Calculated properties

crystal, space group, case, method, total magnetic moment per atom [μB/atom]
hafnium niobium vanadium nitride Hf6NbVN8, P2/m, -, PBEsol, 0.0
Fe2CoNi intermetallic, P4/mmm, "(110) surface, 8.1 Å thick film", LDA, 1.9